Simulation summary

Task: estimate the vdW-DF2 result for AgBr<sub>12</sub>CuPd<sub>2</sub> (C2/m, no. 12).
Answer: density of states within about 0.4 eV of the Fermi level 0.527 states/eV per atom

Task: estimate the vdW-DF3-opt1 result for Pd-site Zn (13-fold site) in AlAu<sub>2</sub>Pd<sub>3</sub> (Cmmm, no. 65) (x_Zn = 5.56%).
Answer: density of states within about 0.4 eV of the Fermi level 0.299 states/eV per atom

Task: estimate the PBEsol result for neutral Pt on the Nb site (site 2 of 2) in a sheet of Nb<sub>2</sub>PtS<sub>8</sub>Sn (cell size N<sub>atoms</sub> = 36).
Answer: density of states within about 0.4 eV of the Fermi level 0.262 states/eV per atom

Q: What does HISS give for a neutral vanadium vacancy (site 3 of 3) in C<sub>2</sub>Ge<sub>2</sub>TiV<sub>3</sub> (P3m1, no. 156) (cell size N<sub>atoms</sub> = 32)?
A: The density of states within about 0.4 eV of the Fermi level is 0.363 states/eV per atom.